Within r²SCAN, rhombohedral KGa(CO3)2 in R-3 is found to have a splitting of the top two valence bands of 0.01 eV.
FrK2Cu3P2 in R-3m was studied in r2SCAN+rVV10, where its splitting of the top two valence bands equals 0.00 eV.
orthorhombic Ba2HfO4 in Pbam was studied in r²SCAN, where its splitting of the top two valence bands equals 0.00 eV.
Within r²SCAN, trigonal SrTaSbO6 in P-31c is found to have a splitting of the top two valence bands of 0.00 eV.
monoclinic Na2MgGeO4 in Pc was studied in r²SCAN, where its splitting of the top two valence bands equals 0.00 eV.
Within r²SCAN, triclinic TaTeO5 in P1 is found to have a splitting of the top two valence bands of 0.57 eV.
Within r²SCAN, tetragonal CsSnF5 in P4/mmm is found to have a splitting of the top two valence bands of 0.34 eV.
Within r2SCAN+rVV10, triclinic C12H13N3S in P-1 is found to have a splitting of the top two valence bands of 0.03 eV.